At the HSE06 level, Zr on Si's site next to Zr on Si's site in α-quartz SiO2 (space group P3221) (charge +1, spin 1/2, about C1 symmetry, nucleus: Si with 4 O at 1.59 to 1.63 Å, 3.5 Å from the atom with the most spin) (remark: the isotropic part lacks core polarization) shows an isotropic ²⁹Si hyperfine coupling a of 2.87 MHz and an axial ²⁹Si hyperfine coupling b (A∥ = a + 2b) of -0.38 MHz.
At the r²SCAN on HSE06 geometries level, Bi on Si's site next to interstitial Si in diamond cubic Si (space group Fd-3m) (charge 0, spin 1/2, about Cs symmetry, nucleus: Si with 3 Si at 2.29 to 2.34 Å and 1 Bi at 2.53 Å, part of the defect, 2.53 Å from the atom with the most spin) (remark: the isotropic part lacks core polarization) shows an isotropic ²⁹Si hyperfine coupling a of 4.63 MHz and an axial ²⁹Si hyperfine coupling b (A∥ = a + 2b) of -1.34 MHz.